According to r2SCAN, tetragonal Cu$_{5}$AuZn$_{4}$ (space group P4/mmm) has a DOS at E$_{F}$ with SOC of 0.25 per eV per atom.